mBEEF run on CoIr2Mn in P4/mmm finished: net moment = 1.15 μB/atom
DFT-r2SCAN run on MnMgSe2 in P4/mmm, 1:1 superlattice (remark: not the ground state) finished: net moment = 1.25 μB/atom
DFT-PBEsol run on Al3Ni2CoPtRu in R3m, 1:1 superlattice finished: net moment = 0.22 μB/atom
DFT-r2SCAN run on Os2MnCoSn8 in P4212, 2 + 2 superlattice finished: net moment = 0.30 μB/atom